DFT results

At the HSE06 hybrid DFT level, PdSiZr (Pnma, #62) (r2SCAN-relaxed structure, b < a < c) (remark: its Fermi surface is small, so slight doping could change this greatly) shows a product of bulk resistivity and electron mean free path for current along a, with constant mean free path of 188 ×10⁻¹⁶ Ω m², a (ρ₀λ)_b, constant mean free path of 121 ×10⁻¹⁶ Ω m², a c-axis ρ₀λ figure of merit in the constant-mean-free-path approximation of 227 ×10⁻¹⁶ Ω m² and a ratio λ/⟨σ⟩ of mean free path to direction-averaged conductivity (constant λ) of 167 ×10⁻¹⁶ Ω m².

According to r2SCAN meta-GGA, In<sub>2</sub>Pt (Fm-3m, #225) (r2SCAN-optimized geometry) has a ρ₀λ product (constant mean free path approximation) of 9.52 ×10⁻¹⁶ Ω m².

According to TASK, MnP-type PtSi (remark: not checked against measurements; the lattice has imaginary phonons at 295 K in one or more functionals) has a product of bulk resistivity and electron mean free path for current along a, with constant mean free path of 13.9 ×10⁻¹⁶ Ω m², a (ρ₀λ)_b, constant mean free path of 17.4 ×10⁻¹⁶ Ω m², a c-axis ρ₀λ figure of merit in the constant-mean-free-path approximation of 18.8 ×10⁻¹⁶ Ω m² and a ρλ averaged over directions at constant λ of 16.4 ×10⁻¹⁶ Ω m².

At the HSE06 hybrid DFT level, Ge<sub>2</sub>Ni<sub>3</sub>Sr (P6<sub>3</sub>/mmc, #194) (r2SCAN-optimized geometry) shows a product of bulk resistivity and electron mean free path for current along a, with constant mean free path of 9.02 ×10⁻¹⁶ Ω m², a c-axis ρ₀λ figure of merit in the constant-mean-free-path approximation of 157 ×10⁻¹⁶ Ω m² and a ratio λ/⟨σ⟩ of mean free path to direction-averaged conductivity (constant λ) of 13.2 ×10⁻¹⁶ Ω m².

At the HSE06 hybrid DFT level, HfOsSi (P-62m, #189) (remark: not checked against measurements; the lattice has imaginary phonons at 295 K in one or more functionals) shows a product of bulk resistivity and electron mean free path for current along a, with constant mean free path of 39.0 ×10⁻¹⁶ Ω m², a c-axis ρ₀λ figure of merit in the constant-mean-free-path approximation of 7.01 ×10⁻¹⁶ Ω m² and a ρλ averaged over directions at constant λ of 15.5 ×10⁻¹⁶ Ω m².

At the r2SCAN meta-GGA level, AlB2-type B<sub>2</sub>Mg (r2SCAN-optimized geometry) shows a product of bulk resistivity and electron mean free path for current along a, with constant mean free path of 8.61 ×10⁻¹⁶ Ω m², a c-axis ρ₀λ figure of merit in the constant-mean-free-path approximation of 11.1 ×10⁻¹⁶ Ω m² and a ratio λ/⟨σ⟩ of mean free path to direction-averaged conductivity (constant λ) of 9.29 ×10⁻¹⁶ Ω m².

At the HSE06 hybrid DFT level, hexagonal B<sub>2</sub>Re (r2SCAN-optimized geometry) shows a product of bulk resistivity and electron mean free path for current along a, with constant mean free path of 18.6 ×10⁻¹⁶ Ω m², a c-axis ρ₀λ figure of merit in the constant-mean-free-path approximation of 6.63 ×10⁻¹⁶ Ω m² and a ratio λ/⟨σ⟩ of mean free path to direction-averaged conductivity (constant λ) of 11.6 ×10⁻¹⁶ Ω m².

According to DFT (PBEsol), RhScSi<sub>2</sub> (Pnma, #62) (r2SCAN-relaxed structure, b < a < c) has a product of bulk resistivity and electron mean free path for current along a, with constant mean free path of 38.2 ×10⁻¹⁶ Ω m², a (ρ₀λ)_b, constant mean free path of 22.1 ×10⁻¹⁶ Ω m², a c-axis ρ₀λ figure of merit in the constant-mean-free-path approximation of 126 ×10⁻¹⁶ Ω m² and a ratio λ/⟨σ⟩ of mean free path to direction-averaged conductivity (constant λ) of 37.8 ×10⁻¹⁶ Ω m².

According to r2SCAN meta-GGA, LaRe<sub>2</sub>Si<sub>2</sub> (Imma, #74) (r²SCAN geometry, a < b < c setting) has a product of bulk resistivity and electron mean free path for current along a, with constant mean free path of 21.9 ×10⁻¹⁶ Ω m², a (ρ₀λ)_b, constant mean free path of 27.4 ×10⁻¹⁶ Ω m², a c-axis ρ₀λ figure of merit in the constant-mean-free-path approximation of 104 ×10⁻¹⁶ Ω m² and a ratio λ/⟨σ⟩ of mean free path to direction-averaged conductivity (constant λ) of 32.7 ×10⁻¹⁶ Ω m².

According to TASK, B2 RhTi (remark: not checked against measurements; the lattice has imaginary phonons at 295 K in one or more functionals) has a ρ₀λ product (constant mean free path approximation) of 5.36 ×10⁻¹⁶ Ω m².

According to r2SCAN meta-GGA, Al<sub>4</sub>Ba<sub>7</sub>Ge<sub>9</sub> (Fmm2, #42) (DFT-r2SCAN optimised structure, c<sub>0</sub> < a<sub>0</sub> < b<sub>0</sub>) has a product of bulk resistivity and electron mean free path for current along a, with constant mean free path of 121 ×10⁻¹⁶ Ω m², a (ρ₀λ)_b, constant mean free path of 108 ×10⁻¹⁶ Ω m², a c-axis ρ₀λ figure of merit in the constant-mean-free-path approximation of 32.8 ×10⁻¹⁶ Ω m² and a ratio λ/⟨σ⟩ of mean free path to direction-averaged conductivity (constant λ) of 62.5 ×10⁻¹⁶ Ω m².

According to r2SCAN meta-GGA, Pd<sub>2</sub>Y<sub>3</sub> (R-3, #148) (r2SCAN-optimized geometry) (remark: a lower, magnetic state may exist) has a product of bulk resistivity and electron mean free path for current along a, with constant mean free path of 30.6 ×10⁻¹⁶ Ω m², a c-axis ρ₀λ figure of merit in the constant-mean-free-path approximation of 21.8 ×10⁻¹⁶ Ω m² and a ratio λ/⟨σ⟩ of mean free path to direction-averaged conductivity (constant λ) of 27.0 ×10⁻¹⁶ Ω m².